We ran PBE0-D3(BJ)/SMD//B3LYP-D4 on the reaction of the F⁻ anion with Si(OH)F2–OSiH3 (model compound for SiO2) that cleaves the Si–O linkage in water (2 further explicit waters, etchant at 1 mol/L, associative path) (remark: this method missed its lab check) and found that its Gibbs free energy barrier at 25 °C (largest rise from the reactants or any preceding minimum) is 72.0 kJ mol⁻¹ and its log10 of the Eyring rate constant per bond (s⁻¹) at 25 °C and 1 M etchant is 0.2.
We ran PBE0-D3(BJ)/SMD//B3LYP-D4 on In–N bond cleavage by aqueous HCl in [In(OH)3–NH2]⁻ (a cluster model of InN in alkaline solution) (3 further explicit waters, etchant at 1 mol/L, its parts already together, a path on which the metal first binds the new group) (remark: this method missed its lab check; the metal has fewer neighbors than in many solids, so may react far more easily than its film; the metal may hold too few waters; ωB97M-V's barriers on metals are below measured ones) and found that its Gibbs free energy barrier at 25 °C (largest rise from the reactants or any preceding minimum) is 34.2 kJ mol⁻¹ and its log10 of the pseudo-first-order Eyring rate constant per bond in s⁻¹ at 25 °C and 1 mol/L preassociated etchant is 6.8.
When the Si-N hydrolysis reaction, assisted by H2PO4⁻, in aqueous etching of silicon nitride (modeled as a Si(NHSiH3)2F-NHSiH3 cluster) (3 further explicit waters, etchant at 1 mol/L, associative path) is calculated with PBE0-D3(BJ)/SMD//B3LYP-D4 (remark: this method missed its lab check; ωB97M-V's Si-N barriers are far below those from measured etch rates), the Gibbs free energy barrier at 25 °C (largest rise from the reactants or any preceding minimum) is 43.4 kJ mol⁻¹ and the log10 of the Eyring rate constant per bond (s⁻¹) at 25 °C and 1 M etchant is 5.2.
When OH⁻ attack on SiH3-Br in water leading to Si–Br cleavage (3 further explicit waters, etchant at 1 mol/L, direct path with no adduct) is calculated with r²SCAN-D4/SMD//B3LYP-D4 (remark: this method missed its lab check; rough, as its top isn't a saddle), the Gibbs free energy barrier at 25 °C (largest rise from the reactants or any preceding minimum) is 29.1 kJ mol⁻¹ and the log10 of the Eyring rate constant per bond (s⁻¹) at 25 °C and 1 M etchant is 7.7.
When the aqueous cleavage of the Ge-N bond of Ge(OH)3-NHGeH3 (a cluster model of germanium oxynitride) by HF2⁻ (3 further explicit waters, etchant at 1 mol/L, associative path) is calculated with PBE0-D3(BJ)/SMD//B3LYP-D4 (remark: this method missed its lab check), the Gibbs free energy barrier at 25 °C (largest rise from the reactants or any preceding minimum) is 38.9 kJ mol⁻¹ and the log10 of the Eyring rate constant per bond (s⁻¹) at 25 °C and 1 M etchant is 6.0.
When HBr-induced splitting of Al(OH)2(H2O)-NHAl(OH)2(H2O) (AlN model cluster) at its Al–N bond under aqueous conditions (3 further explicit waters, etchant at 1 mol/L, its parts already together, direct path with no adduct) is calculated with PBE0-D3(BJ)/SMD//B3LYP-D4 (remark: this method missed its lab check; the metal has fewer neighbors than in many solids, so may react far more easily than its film; the metal may hold too few waters; ωB97M-V's barriers on metals are below measured ones; forms with a further bridge, which can be much lower, were left out), the Gibbs free energy barrier at 25 °C (largest rise from the reactants or any preceding minimum) is 64.5 kJ mol⁻¹ and the log10 of the pseudo-first-order Eyring rate constant per bond in s⁻¹ at 25 °C and 1 mol/L preassociated etchant is 1.5.
We ran r²SCAN-D4/SMD//B3LYP-D4 on the aqueous cleavage of the Si-O bond of Si(OH)3-OPO(OH)2 (a cluster model of phosphosilicate glass) by water (helped by H3PO4) (3 further explicit waters, etchant at 1 mol/L, an alternative to the lowest path found, associative path) (remark: this method missed its lab check) and found that its Gibbs free energy barrier at 25 °C (largest rise from the reactants or any preceding minimum) is 73.6 kJ mol⁻¹.
When Si-Si scission by HF2⁻(aq) (Si model cluster: Si(OH)3-SiH3) (6 further explicit waters, etchant at 1 mol/L, an alternative to the lowest path found, associative path) is calculated with PBE0-D3(BJ)/SMD//B3LYP-D4 (remark: this method missed its lab check), the Gibbs free energy barrier at 25 °C (largest rise from the reactants or any preceding minimum) is 63.9 kJ mol⁻¹.
When the aqueous cleavage of the Si-Br bond of SiH(SiH3)2-Br (a cluster model of silicon after a halogen's etch) by acid hydrolysis with H3O⁺ (3 further explicit waters, etchant at 1 mol/L, associative path) is calculated with ωB97M-V/SMD//B3LYP-D4 (remark: this method missed its lab check; probably too high, as the hydronium must stay beside the bond), the Gibbs free energy barrier at 25 °C (largest rise from the reactants or any preceding minimum) is 57.3 kJ mol⁻¹, the log10 of the Eyring rate constant per bond (s⁻¹) at 25 °C and 1 M etchant is 2.8 and the Eyring log(k2/M⁻¹ s⁻¹) per bond at 25 °C and infinite dilution is 2.8.
When the Hf-N bond-breaking reaction in wet etching of an oxidized hafnium nitride surface (modeled as the cluster Hf(OH)3-NH2) by aqueous OH⁻ (3 further explicit waters, etchant at 1 mol/L, hydrolysis) is calculated with r²SCAN-D4/SMD//B3LYP-D4 (remark: this method missed its lab check; the metal has fewer neighbors than in many solids, so may react far more easily than its film; the metal may hold too few waters; ωB97M-V's barriers on metals are below measured ones), the Gibbs free energy barrier at 25 °C (largest rise from the reactants or any preceding minimum) is 43.0 kJ mol⁻¹ and the log10 of the Eyring rate constant per bond (s⁻¹) at 25 °C and 1 M etchant is 5.3.
When Si-Si bond scission (Si cluster model: SiH2(SiH3)-SiH3, etchant: 2 × HF, solvent: water) (3 further explicit waters, etchant at 1 mol/L, its parts already together, direct path with no adduct) is calculated with ωB97M-V/C-PCM//B3LYP-D4 (remark: this method missed its lab check), the Gibbs free energy barrier at 25 °C (largest rise from the reactants or any preceding minimum) is 133.9 kJ mol⁻¹ and the log10 of the pseudo-first-order Eyring rate constant per bond in s⁻¹ at 25 °C and 1 mol/L preassociated etchant is -10.7.
We ran ωB97M-V/SMD//B3LYP-D4 on Si-Si scission by OH⁻(aq) (Si model cluster: SiH(SiH3)2-SiH3) (3 further explicit waters, etchant at 1 mol/L, associative path) (remark: this method missed its lab check) and found that its Gibbs free energy barrier at 25 °C (largest rise from the reactants or any preceding minimum) is 63.8 kJ mol⁻¹, its log10 of the Eyring rate constant per bond (s⁻¹) at 25 °C and 1 M etchant is 1.6 and its Eyring log(k2/M⁻¹ s⁻¹) per bond at 25 °C and infinite dilution is 1.6.
When aqueous-phase In–O bond scission by HF + H3O⁺ in the In2O3 model cluster InF2(H2O)-OIn(OH)2(H2O) (3 further explicit waters, etchant at 1 mol/L, its parts already together, an alternative to the lowest path found, a path on which the metal first binds the new group) is calculated with ωB97M-V/C-PCM//B3LYP-D4 (remark: this method missed its lab check; the metal has fewer neighbors than in many solids, so may react far more easily than its film; the metal may hold too few waters; ωB97M-V's barriers on metals are below measured ones; forms with a further bridge, which can be much lower, were left out), the Gibbs free energy barrier at 25 °C (largest rise from the reactants or any preceding minimum) is 99.1 kJ mol⁻¹.
We ran ωB97M-V/SMD//B3LYP-D4 on the aqueous cleavage of the Si-N bond of Si(NH2)2(OH)-NHSiH3 (a cluster model of silicon nitride) by HF with H3PO4 (3 further explicit waters, etchant at 1 mol/L, its parts already together, associative path) (remark: this method missed its lab check; the vibrations don't confirm a saddle; probably overstates the barrier, as another protonated group would leave first; ωB97M-V's Si-N barriers are far below those from measured etch rates) and found that its overall free-energy barrier ΔG‡ (25 °C, largest climb from the reactants or any earlier minimum, even an off-pathway one) is 69.5 kJ mol⁻¹ and its log10 of the pseudo-first-order Eyring rate constant per bond in s⁻¹ at 25 °C and 1 mol/L preassociated etchant is 0.6.
When Si nitride Si-N bond cleavage by F⁻ (Si(NH2)3-NHSi(OH)3 cluster, water as solvent) (3 further explicit waters, etchant at 1 mol/L, associative path) is calculated with ωB97M-V/SMD//B3LYP-D4 (remark: this method missed its lab check; ωB97M-V's Si-N barriers are far below those from measured etch rates), the Gibbs free energy barrier at 25 °C (largest rise from the reactants or any preceding minimum) is 50.0 kJ mol⁻¹, the log10 of the Eyring rate constant per bond (s⁻¹) at 25 °C and 1 M etchant is 4.0 and the Eyring log(k2/M⁻¹ s⁻¹) per bond at 25 °C and infinite dilution is 4.0.
When the aqueous cleavage of the As-O bond of As(OH)2-OAs(OH)2 (a cluster model of the native oxide of a III-V compound of As) by HF with H3O⁺ (3 further explicit waters, etchant at 1 mol/L, its parts already together, direct path with no adduct) is calculated with ωB97M-V/C-PCM//B3LYP-D4 (remark: this method missed its lab check), the Gibbs free energy barrier at 25 °C (largest rise from the reactants or any preceding minimum) is 57.6 kJ mol⁻¹ and the log10 of the pseudo-first-order Eyring rate constant per bond in s⁻¹ at 25 °C and 1 mol/L preassociated etchant is 2.7.